Calculated properties

When HfGeTe in P4/nmm (r2SCAN structure) is calculated with r2SCAN + Boltzmann transport with a constant relaxation time (remark: this method missed its lab check on Hall coefficients for a constant mean free path; so anisotropic that a polycrystal's value can lie far from the mean), the ordinary weak-field Hall coefficient at 295 K (negative if electron-like) (field along a) is -1.76 ×10⁻¹⁰ m³/C, the ordinary weak-field Hall coefficient at 295 K (negative if electron-like) (field along c) is 1.71 ×10⁻¹⁰ m³/C and the ordinary weak-field Hall coefficient at 295 K (negative if electron-like) (averaged over directions) is -0.603 ×10⁻¹⁰ m³/C.
When ZrO2 in the tetragonal P42/nmc structure with Al replacing 18.8% of the cations, charge-balanced by vacancies on 4.69% of the O sites (stress-free, one quasi-random Zr26Al6O61 cell) is calculated with HSE06 on r2SCAN+rVV10 geometries (remark: the same calculation in r2SCAN+rVV10 missed its lab check; the polar phase is strongly distorted; the tetragonal cell is distorted, and is tetragonal only on average), the energy relative to the polar Pca21 phase is -85.0 meV per formula unit.
We ran r2SCAN-D4/SMD//B3LYP-D4 on hydrolysis of the Si–O bond in the SiO2 cluster model Si(OH)3-OSiH3 by H2O in aqueous solution (1 further explicit water, in pure water, associative path) (remark: this method missed its lab check; the change with temperature is unreliable) and found that its log10 of the Eyring rate per bond in s⁻¹ (80 °C, in pure water) is -3.4 and its log10 of the Eyring rate per bond in s⁻¹ (160 °C, in pure water) is -2.1.
When the gas-phase reaction SeH(nPr) → SeH2 + propene is calculated with ωB97M(2)//PBE0-D3(BJ) (remark: not checked against measurements), the reaction enthalpy at 298 K is 78.4 kJ/mol.
We ran r2SCAN-D4//ωB97X-D3(BJ) on the gas-phase dissociation ZrCl3(OPh) → ZrCl2(OPh) + Cl (remark: not checked against measurements) and found that its bond dissociation energy at 0 K is 5.01 eV.
When an interstitial F atom (F(i)) in wurtzite GaN (net spin 0 μB at charge +1 and 1 μB at charge 0) is calculated with DD-r2SCAN (remark: one charge is never the lowest (negative U)), the mass-weighted displacement ΔQ between the charge states (+1/0) is 4.96 amu^½ Å and the largest displacement of an atom between the charge states (+1/0) is 0.84 Å.
We ran LAK on BaCu2Ga in R-3m (r2SCAN structure) and found that its ballistic conductance per area (across the (0001) plane) is 0.184 ×10¹⁵ S/m², its ballistic conductance per area (across the (10-10) plane) is 0.624 ×10¹⁵ S/m², its ballistic conductance per area (across the (11-20) plane) is 0.605 ×10¹⁵ S/m² and its ballistic conductance per area (across the (10-11) plane) is 0.614 ×10¹⁵ S/m².
When interstitial Ni in diamond cubic Si in Fd-3m (in its lowest form at each charge) is calculated with HSE, the relaxation volume (charge 0) is 4.7 Å³, the slope of the formation energy with tensile biaxial strain in the (001) plane (charge 0) is -36 meV/%, the slope of the formation energy with tensile strain under uniaxial stress along [110] (charge 0, minimum over orientations) is -23 meV/% and the slope of the formation energy with tensile strain under uniaxial stress along [110] (charge 0, maximum over orientations) is -11 meV/%.
When gas-phase negative ion formation via e⁻ + GeH3(NCO) → GeH2(NCO) + H⁻ is calculated with CCSD(T)//ωB97X-D3(BJ) (remark: not checked against measurements), the thermochemical threshold energy at 0 K is 2.85 eV.
We ran r2SCAN+rVV10 on initially clean rutile SnO2(110) with 3.1 adsorbed HCl molecules per nm² (1.29 nm² cell) (remark: sensitive to the slab's thickness) and found that its mean Bader charge before the modification (surface Sn bonded to 1 Cl of the added atoms) is 2.53 e, its mean Bader charge after the modification (surface Sn bonded to 1 Cl of the added atoms) is 2.53 e, its mean length of the intact back bonds to O before the modification (surface Sn bonded to 1 Cl of the added atoms) is 2.035 Å and its mean length of the intact back bonds to O after the modification (surface Sn bonded to 1 Cl of the added atoms) is 2.080 Å.
We ran r2SCAN+rVV10 on a TiN(111)/t-HfO2(100)/TiN(111) capacitor (P42/nmc film, Ti-terminated electrodes) under short-circuit boundary conditions (8 cation planes thick, clamped to the polar phase's lattice, pseudocubic indices, fourfold axis in the plane along the polar phase's long axis, rock-salt TiN strained to fit the film, abrupt single-domain model) (remark: the same calculation in HSE06 missed its lab check) and found that its electron barrier (mean of both interfaces) is 0.82 eV and its hole barrier (mean of both interfaces) is 4.33 eV.
When CFO* → CF* + O* on Co(0001) is calculated with RPBE//rev-vdW-DF2, the activation barrier from the adsorbed reactant is 1.16 eV.
We ran r²SCAN on an In atom (bonded to 6 O; 3.61 Å from the defect) at an O vacancy (charge +2; the missing O was bonded to 2 Ga and 2 Zn; nearest metals Ga at 2.1 Å, Zn at 2.2 Å, Zn at 2.3 Å, Ga at 2.3 Å and In at 3.4 Å) in amorphous InGaZnO4 cooled from the melt at 3 K/ps (remark: such values missed their lab check, which had only other elements; a learned potential made the glass; the sign means little, as η is near 1) and found that its quadrupole coupling C_Q of ¹¹⁵In is 216 MHz and its field-gradient asymmetry η is 0.99.
We ran r2SCAN-D4//PBE0-D3(BJ) on the gas-phase reaction Sn(NEt2)4 + HF → SnF(NEt2)3 + HNEt2 (remark: not checked against measurements; the reactants first form a complex; the barrier from the reactants' complex may be much higher) and found that its activation enthalpy at 298 K (one step, from separated reactants) is -66.1 kJ/mol.
When one F atom captured by the Ta monovacancy in TaC in Fm-3m (F next to 5 Ta and 7 C, host C displaced off the lattice sites) is calculated with r²SCAN (remark: rough, from a coarse k-mesh), the relaxation volume is 0.4 Å³.
We ran r2SCAN on r2SCAN+rVV10 geometries on an O atom (bonded to C, and to Al of the surface) of intact adsorbed COS on bare NiAl(110) (coverage 1.08 per nm²) (remark: at best metastable, as a reacted form is lower) and found that its Bader charge of O (ground state) is -1.32 e, its Bader charge of O (with the core hole, counting its charge) is -0.83 e and its adsorbate's gain of Bader electrons with the core hole (which overstates the charge transfer) is 0.76.
We ran HSE06 + Boltzmann transport with a constant mean free path on Ni2Ta9S6 in P-62m (r2SCAN structure) (remark: not checked against measurements) and found that its transverse orbital magnetoresistance Δρ/ρ (averaged over three axes, with field times mean free path at 100 T nm) is 3.0 %, its transverse orbital magnetoresistance Δρ/ρ (averaged over three axes, with field times mean free path at 1000 T nm) is 73 %, its longitudinal orbital magnetoresistance Δρ/ρ (averaged over three axes, with field times mean free path at 100 T nm) is 0.94 % and its longitudinal orbital magnetoresistance Δρ/ρ (averaged over three axes, with field times mean free path at 1000 T nm) is 13 %.
We ran r2SCAN with HSE06 band edges + a hydrogenic model with r2SCAN's band mass on a substitutional Cd impurity at the Ga site (Cd(Ga)) in zinc-blende GaAs in F-43m (in the growth that favours it most, with chemical potentials relative to the elements of -0.23 eV for Cd and -0.8 eV for Ga) (remark: not checked against measurements) and found that its formation energy with Fermi level at valence band top (charge 0) is 0.98 eV.
When gaseous CoMe(CO) (name: carbonyl(methyl)cobalt) is calculated with ωB97M-V//ωB97X-D3(BJ) (remark: spin-contaminated), the Co 3d share of the extra electron's orbital in the relaxed anion is 62 %, the Co 4s share of the extra electron's orbital in the relaxed anion is 35 % and the root-mean-square radius of the extra electron's orbital in the relaxed anion is 1.4 Å.
When a single Rh_Si defect 4.5 Å beneath the Si-terminated CoSi2(111) surface is calculated with rev-vdW-DF2 (remark: this method missed its lab check on pure metals; the thin clean slab is slightly more stable with its upper planes slid), the substitution energy (Rh taken from solid Rh, Si returned to solid Si) is 0.25 eV and the segregation energy (from the like site 6.1 Å deep, negative if this site is favored) is -0.02 eV.
When gaseous SeOCl⁻ (triplet, anion of: chlorooxoselenium) is calculated with ωB97X-D3(BJ) (remark: a ground state's spin is unsure), the Hirshfeld charge on the Se atom is 0.12 e, the Hirshfeld charge on the O atom is -0.37 e, the Hirshfeld charge on the Cl atom is -0.75 e, the Hirshfeld spin population on the Se atom is 1.28, the Hirshfeld spin population on the O atom is 0.67 and the Hirshfeld spin population on the Cl atom is 0.05.
When an extra O atom at an interstitial site in a stack of monoclinic HfO2(001) between TaN(001) electrodes (1.9 Å from the electrode's outer plane at interface 1, 7.5×10¹³ per cm²) is calculated with GGA-PBEsol (remark: one site in one model; the defect moves or rebonds away from this site; only its sign was checked against measurements), the shift of the electron barrier (positive if the effective work function rises) is 0.04 eV.
We ran HSE on an O vacancy with 2 N in place of 2 O beside it near the interface of amorphous HfO2 on amorphous InGa3Zn2O8 (0.2 Å into the amorphous HfO2 from interface 1) (remark: one site in one model; the defect moves or rebonds away from this site; this method missed its lab check) and found that its isotropic N-14 hyperfine coupling of the atom with the most spin (charge state +3) is 39.4 MHz.
We ran RPBE//r2SCAN+rVV10 on the reaction H* + H* → H2(g) (recombinative desorption) at facing atoms of two dimer rows (Si-H and Ge-H) on hydrogen-covered silicon (001) 2×1 surface (2.36 nm² cell) (remark: not checked against measurements; the path was followed in a higher electronic state) and found that its reaction energy (to the adsorbed products, before desorption) is 1.84 eV and its desorption energy of the gaseous product is -0.04 eV.
We ran GGA-PBEsol on ZrO2:Sb (Pca2₁, 12.5% cation-site substitution, 3.12% of O sites vacant for charge balance) (stress-free, one quasi-random Zr28Sb4O62 cell) (remark: not checked against measurements) and found that its lattice constant a is 5.324 Å, its lattice constant b is 5.083 Å and its lattice constant c is 5.102 Å.
When an isolated pair of neutral He and S atoms (lowest electronic state found, relative to the separate atoms) is calculated with scalar-relativistic CCSD(T) (remark: not checked against measurements), the interaction energy (0.25 Å apart) is 536.5 eV, the interaction energy (0.3 Å apart) is 383.1 eV, the interaction energy (0.35 Å apart) is 281.6 eV, the interaction energy (0.4 Å apart) is 208.5 eV, the interaction energy (0.45 Å apart) is 154.7 eV and the interaction energy (0.5 Å apart) is 114.9 eV.
When GaN (wurtzite), La content 16.7% of cation sites ((0001) film at -2% biaxial strain, one quasi-random Ga40La8N48 cell, lowest unconstrained path found for polarization reversal in 48 formula units) is calculated with HSE06 on r2SCAN+rVV10 geometries (remark: not checked against measurements), the switching barrier is 67.2 meV per formula unit.
When AlPt2 in Pnma (r2SCAN structure, axes b < a < c) is calculated with r2SCAN + Boltzmann transport with a constant mean free path (remark: this method missed its lab check; the bands' parts of the mean Hall coefficient nearly cancel, so unequal scattering could change even its sign), the apparent carrier density from the size of the mean Hall coefficient at 295 K is 5.81 ×10²² cm⁻³ and the Hall mobility at 295 K per nm of mean free path is 0.686 cm²/(V s).
When InGaZnO4 (R3m) with Se on 2.78% of the O sites (1.4×10²¹ cm⁻³) (crystal with Ga and Zn in separate layers, periodic array of neutral dopants, site beside 1 Ga and 3 Zn, at the undoped r2SCAN lattice, site symmetry m, no spin-orbit coupling) is calculated with r²SCAN (remark: not checked against measurements), the theoretical band gap of the undoped host is 1.749 eV.
We ran r2SCAN+rVV10 on monoclinic (P21/c) HfO2 with Sn on 6.25% of the cation sites and uncompensated vacancies on 1.56% of the O sites (stress-free, one quasi-random Hf30Sn2O63 cell) (remark: not checked against measurements) and found that its theoretical band gap (counting any defect levels) is 3.05 eV.
We ran scalar-relativistic LDA on the isolated neutral As–Nb diatomic system (lowest electronic state found, head-on collision, by centre-of-mass energy) (remark: not checked against measurements) and found that its distance of closest approach (at 1 eV) is 1.737 Å, its distance of closest approach (at 3 eV) is 1.685 Å, its distance of closest approach (at 10 eV) is 1.559 Å, its distance of closest approach (at 30 eV) is 1.364 Å, its distance of closest approach (at 100 eV) is 1.101 Å and its distance of closest approach (at 300 eV) is 0.852 Å.
When a freestanding 2.95-nm-thick (110)-oriented thin film of AlRu in Pm-3m (14 atomic layers, with 7.9 O atoms/nm² adsorbed in an ordered layer on the top face) is calculated with r²SCAN (remark: magnetic here, unlike the bulk, perhaps spuriously), the relaxed interlayer spacing (layers 1 and 2 from the top) is 2.174 Å, the relaxed interlayer spacing (layers 2 and 3 from the top) is 2.109 Å and the relaxed interlayer spacing (layers 3 and 4 from the top) is 2.117 Å.